alpha-silver neptunyl(V) selenite / hybrid DFT (HSE06) / calculated band-gap energy 3.94 eV
monoclinic titanium niobium nitride (Ti4NbN5) [C2/m, #12] / DFT (r2SCAN) / average QTAIM charge of Ti 1.83 e / average QTAIM charge of Nb 1.83 e / average QTAIM charge of N -1.83 e
NiPTe [Pbcn] / r2SCAN+rVV10 / average Bader volume of Ni 13.4 Å^3 / average Bader volume of P 17.0 Å^3 / average Bader volume of Te 26.1 Å^3
monoclinic platinum bismuth telluride (Pt3Bi5Te) [P2/m, #10] / r2SCAN+rVV10 / formation enthalpy -0.30 eV atom⁻¹
monoclinic BaNbO2(AsO4) [P21/c, #14] / DFT (r2SCAN) / electron occupation of the 5p subshell per barium atom 5.9 / centre of gravity of the occupied Ba 5p states with respect to the top of the valence band -9.77 eV / electron occupation of the 4d subshell per niobium atom 2.6 / centre of gravity of the occupied Nb 4d states with respect to the top of the valence band -2.96 eV / electron occupation of the 4s subshell per arsenic atom 0.5 / centre of gravity of the occupied As 4s states with respect to the top of the valence band -8.07 eV
orthorhombic Au3Sn2Bi3 intermetallic [Cmcm, #63] / r2SCAN+rVV10 / average QTAIM charge of Au -0.76 e / average QTAIM charge of Sn 0.63 e / average QTAIM charge of Bi 0.34 e
tetragonal platinum thallium phosphide (Pt5TlP) [P4/mmm, #123] / DFT (r2SCAN) / interband imaginary permittivity ε″ at 0.5 eV 12 / interband imaginary permittivity ε″ at 0.75 eV 24 / interband imaginary permittivity ε″ at 1 eV 54 / interband imaginary permittivity ε″ at 1.25 eV 41 / interband imaginary permittivity ε″ at 1.5 eV 35 / interband imaginary permittivity ε″ at 2 eV 29
Fe3P6O20 [C2221] / r2SCAN+U / electron occupation of the 3d subshell per iron atom 5.6 / centre of gravity of the occupied Fe 3d states with respect to the top of the valence band -5.65 eV / electron occupation of the 3p subshell per phosphorus atom 1.1 / centre of gravity of the occupied P 3p states with respect to the top of the valence band -5.50 eV / electron occupation of the 2p subshell per oxygen atom 5.0 / centre of gravity of the occupied O 2p states with respect to the top of the valence band -3.03 eV
EuDyCuS3 [Pnma] / DFT (r2SCAN) / volume 21.2 A^3/atom
rhombohedral yttrium vanadium oxide (Y3VO6) [R-3, #148] / r2SCAN+U / effective mass of electrons 33.00 m₀
monoclinic silver copper oxide (AgCuO2) [C2/m, #12] / DFT (r2SCAN) / optical dielectric constant (real part, 633 nm) 1.7 / ε″(633 nm) 8.1
tetragonal CrPd3Pt4 intermetallic [I4/mmm, #139] / DFT (r2SCAN) / partial DOS of Cr 3d states at EF per eV and Cr atom 1.32 / partial DOS of Pd 4d states at EF per eV and Pd atom 1.20 / partial DOS of Pt 5d states at EF per eV and Pt atom 1.16